DFT results

BaCaMg₂Ni (P4/mmm) / DFT (r2SCAN) / average QTAIM atomic volume of Ba: 35.5 Å3 / average QTAIM atomic volume of Ca: 17.9 Å3 / average QTAIM atomic volume of Mg: 17.4 Å3 / average QTAIM atomic volume of Ni: 56.2 Å3
Hf₂ZnIn (I4/mmm) / DFT (r2SCAN) / average QTAIM atomic volume of Hf: 17.7 Å3 / average QTAIM atomic volume of Zn: 19.0 Å3 / average QTAIM atomic volume of In: 24.0 Å3
C₁₄H₉F₃N₄O (P1̄) / r2SCAN+rVV10 / average QTAIM atomic volume of C: 9.4 Å3 / average QTAIM atomic volume of H: 6.0 Å3 / average QTAIM atomic volume of O: 17.7 Å3 / average QTAIM atomic volume of N: 13.0 Å3 / average QTAIM atomic volume of F: 14.7 Å3
Mn₂CoSi (Pmmm) / DFT (r2SCAN) / average QTAIM atomic volume of Mn: 10.8 Å3 / average QTAIM atomic volume of Co: 12.1 Å3 / average QTAIM atomic volume of Si: 13.6 Å3
Hf₃VFe₈ (R3m) / DFT (r2SCAN) / average QTAIM atomic volume of Hf: 14.2 Å3 / average QTAIM atomic volume of V: 12.7 Å3 / average QTAIM atomic volume of Fe: 14.2 Å3
Pt₁₂Ga₃Sn (P4/mmm) / DFT (r2SCAN) / average QTAIM atomic volume of Pt: 16.7 Å3 / average QTAIM atomic volume of Ga: 10.3 Å3 / average QTAIM atomic volume of Sn: 13.3 Å3
SnGe₂Se₂S (Cmc2₁) / r2SCAN+rVV10 / average QTAIM atomic volume of Sn: 31.9 Å3 / average QTAIM atomic volume of Ge: 24.0 Å3 / average QTAIM atomic volume of Se: 34.2 Å3 / average QTAIM atomic volume of S: 29.9 Å3
PaP₂S₆ (P4₂/m) / r2SCAN+rVV10 / average QTAIM atomic volume of Pa: 19.6 Å3 / average QTAIM atomic volume of P: 10.7 Å3 / average QTAIM atomic volume of S: 30.4 Å3
Ba₂SrYSe₄ (P2/m) / r2SCAN+rVV10 / average QTAIM atomic volume of Ba: 28.1 Å3 / average QTAIM atomic volume of Sr: 19.1 Å3 / average QTAIM atomic volume of Y: 16.8 Å3 / average QTAIM atomic volume of Se: 38.3 Å3
YAgSe₂ (P2₁2₁2₁) / DFT (r2SCAN) / average QTAIM atomic volume of Ag: 21.9 Å3 / average QTAIM atomic volume of Y: 15.1 Å3 / average QTAIM atomic volume of Se: 31.4 Å3
ScZrPSe (R3m) / DFT (r2SCAN) / average QTAIM atomic volume of Sc: 11.7 Å3 / average QTAIM atomic volume of Zr: 14.1 Å3 / average QTAIM atomic volume of P: 25.0 Å3 / average QTAIM atomic volume of Se: 28.0 Å3
Sr₂SnGeTe₄ (P2/m) / r2SCAN+rVV10 / average QTAIM atomic volume of Sr: 20.6 Å3 / average QTAIM atomic volume of Sn: 25.3 Å3 / average QTAIM atomic volume of Ge: 21.6 Å3 / average QTAIM atomic volume of Te: 44.7 Å3
Ag₆BrCl₅ (P3m1) / r2SCAN+rVV10 / average QTAIM atomic volume of Ag: 22.1 Å3 / average QTAIM atomic volume of Br: 30.6 Å3 / average QTAIM atomic volume of Cl: 26.3 Å3
Ba₂MgIn₃Sn₄ (P4̄m2) / DFT (r2SCAN) / average QTAIM atomic volume of Ba: 30.9 Å3 / average QTAIM atomic volume of Mg: 10.1 Å3 / average QTAIM atomic volume of In: 28.5 Å3 / average QTAIM atomic volume of Sn: 38.6 Å3
Ag₂ZrSeS₂ (C2/m) / DFT (r2SCAN) / average QTAIM atomic volume of Ag: 21.1 Å3 / average QTAIM atomic volume of Zr: 13.2 Å3 / average QTAIM atomic volume of Se: 26.5 Å3 / average QTAIM atomic volume of S: 27.9 Å3
NaLiFe₂Si₄O₁₂ (C2) / r2SCAN+U / average QTAIM atomic volume of Na: 7.7 Å3 / average QTAIM atomic volume of Li: 3.6 Å3 / average QTAIM atomic volume of Fe: 7.6 Å3 / average QTAIM atomic volume of Si: 2.7 Å3 / average QTAIM atomic volume of O: 14.6 Å3
CaPd₂Ag₃ (P6/mmm) / DFT (r2SCAN) / average QTAIM atomic volume of Ca: 14.9 Å3 / average QTAIM atomic volume of Pd: 20.7 Å3 / average QTAIM atomic volume of Ag: 20.2 Å3
Ca2PdAg (Fm-3m) / DFT (r2SCAN) / average QTAIM atomic volume of Ca: 14.3 Å3 / average QTAIM atomic volume of Pd: 33.3 Å3 / average QTAIM atomic volume of Ag: 31.0 Å3
Sr₂Ag₃ (Cmcm) / DFT (r2SCAN) / average QTAIM atomic volume of Sr: 22.2 Å3 / average QTAIM atomic volume of Ag: 33.3 Å3
HfZr₂Ni₂AuZn₃ (Amm2) / DFT (r2SCAN) / average QTAIM atomic volume of Hf: 14.4 Å3 / average QTAIM atomic volume of Zr: 14.3 Å3 / average QTAIM atomic volume of Ni: 17.9 Å3 / average QTAIM atomic volume of Au: 22.1 Å3 / average QTAIM atomic volume of Zn: 15.0 Å3
Ca6PdAg2 (Immm) / DFT (r2SCAN) / average QTAIM atomic volume of Ca: 20.1 Å3 / average QTAIM atomic volume of Pd: 55.5 Å3 / average QTAIM atomic volume of Ag: 46.8 Å3
C₆H₄F₂ (difluorobenzene) (P2₁/c) / r2SCAN+rVV10 / average QTAIM atomic volume of C: 10.3 Å3 / average QTAIM atomic volume of H: 6.1 Å3 / average QTAIM atomic volume of F: 15.8 Å3
Sc₆Sn₂ON (Fm3̄m) / DFT (r2SCAN) / average QTAIM atomic volume of Sc: 12.0 Å3 / average QTAIM atomic volume of Sn: 38.1 Å3 / average QTAIM atomic volume of O: 12.5 Å3 / average QTAIM atomic volume of N: 14.4 Å3
Co₂FeAl (Fm3̄m) / DFT (r2SCAN) / average QTAIM atomic volume of Co: 14.6 Å3 / average QTAIM atomic volume of Fe: 10.9 Å3 / average QTAIM atomic volume of Al: 5.3 Å3
Sc₄Pd₅Pt (C2/m) / DFT (r2SCAN) / average QTAIM atomic volume of Sc: 10.3 Å3 / average QTAIM atomic volume of Pd: 21.0 Å3 / average QTAIM atomic volume of Pt: 23.6 Å3
PbCd5Cl12 (C2/m) / r2SCAN+rVV10 / average QTAIM atomic volume of Pb: 23.3 Å3 / average QTAIM atomic volume of Cd: 16.0 Å3 / average QTAIM atomic volume of Cl: 29.6 Å3
Na₃Dy₂HoS₆ (C2/m) / DFT (r2SCAN) / average QTAIM atomic volume of Na: 9.3 Å3 / average QTAIM atomic volume of Dy: 15.5 Å3 / average QTAIM atomic volume of Ho: 15.1 Å3 / average QTAIM atomic volume of S: 32.6 Å3
Cr2Ni9Sn (P4/mmm) / DFT (r2SCAN) / average QTAIM atomic volume of Cr: 9.8 Å3 / average QTAIM atomic volume of Ni: 11.6 Å3 / average QTAIM atomic volume of Sn: 14.5 Å3
NiIr₂Ge₄ (C2/m) / DFT (r2SCAN) / average QTAIM atomic volume of Ni: 12.1 Å3 / average QTAIM atomic volume of Ir: 19.8 Å3 / average QTAIM atomic volume of Ge: 16.1 Å3
BaCa2LaCu (P4/mmm) / DFT (r2SCAN) / average QTAIM atomic volume of Ba: 44.2 Å3 / average QTAIM atomic volume of Ca: 22.5 Å3 / average QTAIM atomic volume of La: 55.2 Å3 / average QTAIM atomic volume of Cu: 53.5 Å3
Ca₃As₂ (calcium arsenide) (P3̄m1) / r2SCAN+rVV10 / average QTAIM atomic volume of Ca: 15.5 Å3 / average QTAIM atomic volume of As: 46.6 Å3
Au₄Si (C222₁) / DFT (r2SCAN) / average QTAIM atomic volume of Au: 20.3 Å3 / average QTAIM atomic volume of Si: 10.3 Å3